Within PBEsol ΔSCF on r2SCAN geometries, the complex formed by a N atom occupying an O lattice site and a N atom occupying an O lattice site in α-aluminium oxide (charge 0, atom: Al with 4 O at 1.80 to 2.19 Å and 2 N at 1.82 to 1.95 Å, 1.8 Å from the defect) (remark: such values missed their lab check, which had only other elements) is found to have an Al 2p binding energy shift with respect to the pristine bulk of -0.81 eV.